First-principles data

According to r²SCAN+rVV10, CaBe4SnO7 (space group P63mc) has a heat of formation of -2.8 eV atom⁻¹.
According to DFT-r2SCAN, Ba9Ni4Sn5O27 (space group Cm) has a heat of formation of -2.2 eV atom⁻¹.